GGA-PBEsol gives trigonal Cd₃MgSSe₃ (P3m1, no. 156) a density of 4.883 g/cm³, a mean distance to the nearest neighbour of 2.577 Å, a lattice constant a of 4.237 Å, a lattice constant c of 13.79 Å and a mean distance from the Mg site to its 4 nearest neighbours of 2.535 Å.
rVV10 gives monoclinic Tl₂Te₅ (C2/c, no. 15) a density of 6.766 g/cm³, a mean distance to the nearest neighbour of 3.007 Å, a lattice constant a of 16.73 Å, a lattice constant b of 4.585 Å, a lattice constant c of 40.20 Å and a β of the conventional cell of 91.21 °.
r²SCAN predicts that tetragonal TiAg₂Al (P4/mmm, no. 123) has a density of 7.258 g/cm³, a mean distance to the nearest neighbour of 2.780 Å, a lattice constant a of 2.975 Å, a lattice constant c of 7.514 Å and a mean distance from the Ag site to its 13 nearest neighbours of 2.922 Å.
r²SCAN gives trigonal Y₂Pt₃PdSn₂ (P3m1, no. 156) a density of 11.40 g/cm³, a mean distance to the nearest neighbour of 2.796 Å, a lattice constant a of 4.533 Å, a lattice constant c of 9.060 Å and a mean distance from the Sn site to its 6 nearest neighbours of 2.736 Å.
HSE06 gives monoclinic Sr₆AsP₂At₃ (C2/c, no. 15) a density of 4.905 g/cm³, a mean distance to the nearest neighbour of 3.182 Å, a lattice constant a of 7.935 Å, a lattice constant b of 13.74 Å, a lattice constant c of 16.27 Å and a β of the conventional cell of 99.36 °.
r²SCAN predicts that rhombohedral Nb₇Ir (R3̄m, no. 166) has a density of 10.07 g/cm³, a mean distance to the nearest neighbour of 2.775 Å, a lattice constant a of 9.258 Å, a lattice constant c of 11.23 Å and a mean distance from the Ir site to its 14 nearest neighbours of 3.008 Å.
r²SCAN predicts that monoclinic YBiCu₂Te₄ (P2/m, no. 10) has a density of 6.700 g/cm³, a mean distance to the nearest neighbour of 2.740 Å, a lattice constant a of 7.095 Å, a lattice constant b of 4.389 Å, a lattice constant c of 7.463 Å and a β of the conventional cell of 94.14 °.
GGA-PBEsol predicts that tetragonal WCo₂Pt (I4̄m2, no. 119) (ferromagnetic (100) planes stacked antiferromagnetically) has a density of 16.43 g/cm³ and a mean distance to the nearest neighbour of 2.577 Å.
r²SCAN predicts that monoclinic LaYCo₂CSi₂ (Cm, no. 8) has a density of 5.996 g/cm³, a mean distance to the nearest neighbour of 2.174 Å, a lattice constant a of 10.78 Å, a lattice constant b of 3.948 Å, a lattice constant c of 6.973 Å and a β of the conventional cell of 129.4 °.
GGA-PBEsol gives monoclinic Mg₂Sb₂O₇ (C2/m, no. 12) a density of 4.434 g/cm³, a mean distance to the nearest neighbour of 1.926 Å, a lattice constant a of 6.441 Å, a lattice constant b of 9.163 Å, a lattice constant c of 5.206 Å and a β of the conventional cell of 99.80 °.
r²SCAN gives tetragonal La₂Ir₄GaSn₃ (P4̄m2, no. 115) a density of 11.50 g/cm³, a mean distance to the nearest neighbour of 2.767 Å, a lattice constant a of 4.423 Å, a lattice constant c of 10.87 Å and a mean distance from the Sn site to its first shell of neighbours of 2.625 Å.
HSE06 gives rhombohedral KMg₄Bi₃ (R3̄m, no. 166) a density of 4.906 g/cm³, a mean distance to the nearest neighbour of 2.964 Å, a lattice constant a of 4.822 Å, a lattice constant c of 38.48 Å and a mean distance from the Bi site to its first shell of neighbours of 2.983 Å.